Simulation summary

Q: What does HSE06 hybrid DFT give for the (100) face of tetragonal AuCu2Zn in I-4m2, #119 (3.8 Å film)?
A: The calculated band gap is 0.00 eV.

Q: What does HSE06 hybrid DFT give for Br substituting for C in Ti3AlC in Pm-3m (14.3% Br)?
A: The density of states within about 0.4 eV of the Fermi level is 0.537 states/eV per atom.

Q: What does r2SCAN meta-GGA give for the (100) surface of YZrGe in P4/nmm (8.3 Å film)?
A: The mean distance to the nearest neighbour is 2.864 Å, the distance between the film's outermost nuclei is 6.329 Å and the shortest distance between two atoms is 2.802 Å.

Task: estimate the rVV10 result for trigonal HfZr2TiSe8 in P3m1, #156.
Answer: density of states within about 0.4 eV of the Fermi level 0.240 states/eV per atom

Q: What does PBE0 give for a neutral F vacancy in CsClF2 in C2/m (32-atom cell) (remark: doubtful)?
A: The calculated widest gap near the Fermi level is 4.128 eV.

Q: What does HSE06 hybrid DFT give for the (100) surface of SrMg2In6 in Immm (6.7 Å film) (remark: doubtful: the cells may differ in a second way, such as a distortion that only some of them made, so their differences needn't come from the stated change)?
A: The work function is 3.57 eV.

Task: estimate the BLYP result for Zn substituting for Cu (6-fold site) in Ni4Cu3In3 in P-3m1 (1 in 9) (remark: doubtful: it includes the strain energy of another functional's geometry).
Answer: substitution energy -0.69 eV

Task: estimate the SevenNet-0 (machine-learned potential) result for Nb5Pt in P-1.
Answer: shear modulus (Hill average) 12.50 GPa, Young's modulus (Hill average) 36.68 GPa, Poisson's ratio (Hill average) 0.468, longitudinal speed of sound in a polycrystal 4.481 km/s, transverse speed of sound in a polycrystal 1.105 km/s and elastic Debye temperature 143.8 K

Task: estimate the r2SCAN meta-GGA result for monoclinic La2Zn4Ge2CN in C2/m, #12.
Answer: density of states within about 0.4 eV of the Fermi level 0.251 states/eV per atom and energy of mixing from LaZn2GeN and LaZn2GeC in the Cmcm structure -8.856 meV/atom

Task: estimate the DFT (PBEsol) result for cubic HfZrW4 in F-43m, #216.
Answer: formation energy -0.15 eV per atom

Task: estimate the r2SCAN meta-GGA result for monoclinic HfZr5C4N2 in C2/m, #12.
Answer: density of states within about 0.4 eV of the Fermi level 0.175 states/eV per atom and energy of mixing from Zr3C2N and Hf3C2N in the P-3m1 structure -0.446 meV/atom

Task: estimate the HSE06 hybrid DFT result for the (010) face of orthorhombic MnNi5 in Cmmm, #65 (10.5 Å film).
Answer: density of states within about 0.2 eV of the Fermi level 0.266 states/eV per atom, spin polarisation near the Fermi level 4.25 % and largest spin moment on one atom 3.853 μB

Task: estimate the r2SCAN meta-GGA result for Ag-site Pd in tetragonal CaAg2O4 in I41/a, #88 (1 in 8).
Answer: net spin moment of the cell 1 μB and largest spin moment on one atom 0.450 μB

Task: estimate the DFT (PBEsol) result for triclinic CaSb2S4 in P1, #1.
Answer: lattice constant a 7.443 Å, lattice constant b 7.461 Å and lattice constant c 7.596 Å

Q: What does DFT-LDA give for a (001) film of FeCo6Ni2 (about 10 Å thick (on the ordered crystal's own axes), with Pt for the outermost Co)?
A: The magnetic moment is 1.20 μB per atom.

Task: estimate the SOGGA result for a (11-20) film of ZrAuGa (about 9 Å thick).
Answer: density of states within about 0.2 eV of the Fermi level 0.917 states/eV per atom

Task: estimate the DFT (PBEsol) result for a (11-20) film of Y4PdCu2Zn (about 7 Å thick ({110} on the underlying cubic axes)).
Answer: work function 3.35 eV

Task: estimate the r²SCAN+D3(BJ) result for a sheet of CaSb2O4 in C2/m (1 layer).
Answer: electron affinity 1.86 eV

Q: What does HSEsol give for the (10-10) face of trigonal V2W in P-3m1, #164 (7.3 Å film) (remark: doubtful: it includes the strain energy of another functional's geometry)?
A: The surface energy is 3.32 J/m².

Q: What does r2SCAN meta-GGA give for the (010) face of orthorhombic ScPt2Si in Cmcm, #63 (9.8 Å film)?
A: The mean distance to the nearest neighbour is 2.503 Å, the distance between the film's outermost nuclei is 8.380 Å and the shortest distance between two atoms is 2.383 Å.

Q: What does r2SCAN meta-GGA give for the (110) face of tetragonal Rh3PtAl4 in P4/mmm, #123 (8.3 Å film)?
A: The work function is 4.87 eV.

Q: What does r2SCAN meta-GGA give for Pt-site Ge in L12 FePt3 in Pm-3m, #221 (1 in 24) (remark: not the ground state)?
A: The substitution energy is 0.08 eV.

Q: What does HISS+SOC give for orthorhombic CdHg2Te3 in Pmm2, #25?
A: The calculated widest gap near the Fermi level is 0.453 eV and the calculated gap between filled and empty levels is 0.453 eV.

Task: estimate the DFT (PBEsol) result for a neutral vacant Ta site in cubic TaFeCo4 in F-43m, #216 (24-atom cell, from the pure elements).
Answer: formation energy 4.39 eV